Computed values

According to HSE06, Se on As's site in zinc-blende InAs (F-43m) (charge +1) has an on-site force constant of Se (in any direction) of 6.2 eV/Å².